Calculated properties

We ran HSE06 on the Au_i defect in monoclinic hafnium dioxide in P21/c, no. 14 (total spin moment of 1 μB in the +2 charge state and 0 μB in the +1 charge state) (remark: one charge is never the lowest (negative U)) and found that its transition level above valence band (+2/+1) is 2.10 eV and its transition level below conduction band (+2/+1) is 3.62 eV.

When the gas-phase abstraction Ir(EtCp)(cod) + H → Ir(cyclo[CH2CH2CHCHCH2CHCHCH])(EtCp) + H2 (cod: 1,5-cyclooctadiene) is calculated with ωB97M-V//ωB97X-D3(BJ) (remark: this method missed its lab check on activation energies), the activation enthalpy at 298 K (from separated reactants, doublet path) is 15.3 kJ/mol.

We ran PBEsol on HSE06 geometries on the La_Zr defect in baddeleyite (zirconium oxide) (charge 0, spin 1/2, about C1 symmetry, nucleus: La with 7 O at 2.25 to 2.44 Å, part of the defect, 2.37 Å from the atom with the most spin) (remark: a lower, rearranged state exists; the isotropic part lacks core polarization) and found that its isotropic ¹³⁹La hyperfine coupling a is 92.7 MHz and its axial ¹³⁹La hyperfine coupling b (A∥ = a + 2b) is 46.0 MHz.

When the reaction CHNH2* → CHNH* + H* on Si/Ti-terminated C54-TiSi2(131) (axes a < b < c) is calculated with harmonic transition-state theory on rev-vdW-DF2 (remark: this method missed its lab check on barriers), the log10 of the forward rate constant in s⁻¹ (200 °C) is 3.8, the log10 of the forward rate constant in s⁻¹ (300 °C) is 5.4, the log10 of the forward rate constant in s⁻¹ (400 °C) is 6.6 and the log10 of the backward rate constant in s⁻¹ (300 °C, per site at unit coverages) is 4.0.